Compound, Method, Remark, Interstitial N migration energy along [001] [eV], Interstitial N migration energy along [35̄0] [eV]
N diffusion along the Σ17 (530)[001] symmetric tilt grain boundary in bcc Mo, PBEsol, the same calculation in r2SCAN missed its lab check, 1.31, 1.31